Simulation summary

MACE-MPA-0 (machine-learned potential) run on BaLaPd₂P₂ (P-3m1, #164) (remark: without LO-TO splitting) finished: highest zone-center phonon frequency = 230 cm⁻¹
EAM (force field) run on CoPtCu4 (P-3m1) (remark: without LO-TO splitting) finished: highest zone-center phonon frequency = 283 cm⁻¹
PBEsol run on MoPtPdNi (P4mm) (remark: without LO-TO splitting) finished: highest zone-center phonon frequency = 259 cm⁻¹
PBEsol run on Hf2TiN (Immm) (remark: without LO-TO splitting) finished: highest zone-center phonon frequency = 644 cm⁻¹
PBEsol run on Sr₃In₄Al₂ (C2/m, #12) (remark: without LO-TO splitting) finished: highest zone-center phonon frequency = 263 cm⁻¹
PBEsol run on Ti₃Au₅ (P4/mmm, #123) (remark: without LO-TO splitting) finished: highest zone-center phonon frequency = 242 cm⁻¹
MACE-MPA-0 (machine-learned potential) run on YVGe (P4/nmm, #129) (remark: without LO-TO splitting) finished: highest zone-center phonon frequency = 214 cm⁻¹
MACE-MPA-0 (machine-learned potential) run on Y2Ge3N4O3 (P-421m) (remark: without LO-TO splitting) finished: highest zone-center phonon frequency = 855 cm⁻¹
PBEsol run on V₈Ir (I4/mmm, #139) (remark: without LO-TO splitting) finished: highest zone-center phonon frequency = 342 cm⁻¹
MACE-MPA-0 (machine-learned potential) run on Y₂Sc₄Sn₃O₂ (I4/mmm, #139) (remark: without LO-TO splitting) finished: highest zone-center phonon frequency = 319 cm⁻¹
PBEsol run on MgScNiCu (F-43m, #216) (remark: without LO-TO splitting) finished: highest zone-center phonon frequency = 292 cm⁻¹
PBEsol run on HfPd₄Zn₅ (P4/mmm, #123) (remark: without LO-TO splitting) finished: highest zone-center phonon frequency = 202 cm⁻¹
PBEsol run on CsSrBiBr₆ (P312, #149) (remark: without LO-TO splitting) finished: highest zone-center phonon frequency = 160 cm⁻¹
PET-OMat-S (machine-learned potential) run on NbIrIn (P-62m, #189) (remark: without LO-TO splitting) finished: highest zone-center phonon frequency = 216 cm⁻¹
PBEsol run on Ta₅Mo (Cmmm, #65) (remark: without LO-TO splitting) finished: highest zone-center phonon frequency = 203 cm⁻¹
PET-OMAD-S (machine-learned potential) run on LaAu₂Ag₂ (I4/mmm, #139) (remark: without LO-TO splitting) finished: highest zone-center phonon frequency = 152 cm⁻¹